Simulation summary

* MnPaGe2O8 (I-4m2): r2SCAN+U average Bader volume of Mn 8.6 Å^3, average Bader volume of Pa 14.2 Å^3, average Bader volume of Ge 8.0 Å^3, average Bader volume of O 13.5 Å^3